Computed values

At the HSE06 on r2SCAN geometries level, an O atom (bonded to 1 In and 2 Ga; 2.67 Å from the defect) at an O vacancy (charge 0; the missing O was bonded to 1 In, 1 Ga and 1 Zn; nearest metals Zn at 1.7 Å, Ga at 1.7 Å, In at 2.5 Å, Ga at 2.6 Å and In at 2.9 Å) in amorphous InGaZnO4 (remark: such values missed their lab check; a learned potential made the glass; includes a lasting rearrangement of the glass) shows a ¹⁷O QCC (C_Q) of 4.40 MHz.